We ran revPBE0 on TeAsI in C2, No. 5 (remark: doubtful: it includes the strain energy of another functional's geometry) and found that its relative energy E_rel (reference: P21/m ordering) is 89.45 meV/atom. When SnPTe3 in Pm, No. 6 (Pm configuration, 67% heteroatomic pairs) is calculated with PET-OMAD-S (machine-learned potential), the relative energy E_rel (reference: P21/m ordering) is 19.29 meV/atom.